Calculated properties

a-InGaZnO4, In atom (bonded to 4 O and 1 H; to 6 O without the defect; 1.95 Å from the defect) at an O vacancy holding two H (charge 0; as two H on metals; the missing O was bonded to 3 In and 1 Zn; nearest metals In at 2.1 Å, In at 2.3 Å, Zn at 2.3 Å, In at 2.4 Å and Zn at 2.9 Å) by DFT (r2SCAN) (remark: such values missed their lab check, which had only other elements; a learned potential made the glass; includes a lasting rearrangement of the glass) => quadrupole coupling constant C_Q of ¹¹⁵In -207 MHz, quadrupole asymmetry parameter η 0.76